1. a (31-40) grain boundary in Ru with C in hole 2: LDA (CP2K, on a learned potential's structure) RA 0.841 fΩ m²
2. substitutional B on Ge site 3 (4 Ti and 3 Si neighbors) in the amorphous Ti0.50(Si,Ge)0.50 contact film on Si0.5Ge0.5 (wide sample 3): r2SCAN (VASP, relaxed, k points: 3) impurity segregation energy from the bulk -0.94 eV, electron Schottky barrier shift ΔφBn -0.079 eV, added volume ΔV from the dopant -18.8 Å^3
3. sample 5 of the contact of amorphous Ti0.50Si0.50 on silicon with Si replaced by B at plane 4, site 1 (4 Si neighbours): r2SCAN (our DFT code, on VASP's structure) impurity segregation energy from the bulk -0.9 eV, electron Schottky barrier shift ΔφBn 0.567 eV
4. S-doped Cu Σ17(530) grain boundary (tight substitutional site): PET-MAD (a learned potential) E_seg per defect -0.95 eV, boundary energy γ 0.5 J/m², grain boundary expansion 0.597 Å
5. Σ9(114) interface in a bicrystal of molybdenum: LDA (CP2K, unrelaxed, basis: double-ζ polarised, mesh ang: 28, transmission mesh ang: 130) RA 0.877 fΩ m²
6. amorphous Ti0.33(Si,Ge)0.67 contact on Si0.5Ge0.5 (sample 2) with the Ge atom at site 3 of layer 1 (coordinated to 1 Ti, 2 Ge and 1 Si) replaced by Ga: HSE06 (our DFT code, unrelaxed, k points: 2) impurity segregation energy from the bulk -0.24 eV, electron Schottky barrier shift ΔφBn 0.250 eV